Calculated properties

At the r2SCAN level, Mg₂Zn [P6̄2m] shows a Fermi-level density of states of 0.28 per eV per atom. According to r2SCAN, LaY₄Mg [P4/mmm] has a shortest Y–Mg bond length of 3.32 Å, an Y–Y nearest-neighbor distance of 3.57 Å and a shortest La–Y bond length of 3.64 Å.